## PtHg2 (space group #123), -3% uniaxial strain along [110]
WC results
electronic density of states near the Fermi level (within about 0.2 eV): 0.341 states/eV per atom